Computed values

[rev-vdW-DF2] cleavage of ZrF3* into ZrF2* + F* on a D0₂₃ ZrAl3(110) slab terminated by Al: Zr-F separation at the saddle point for the dissociating bond = 3.90 Å, magnitude of the imaginary vibrational wavenumber at the saddle point, slab kept rigid = 44 cm^-1, net QTAIM charge on the adsorbate in the transition state = -0.91 e, E_ZPE(TS) − E_ZPE(IS) = -0.02 eV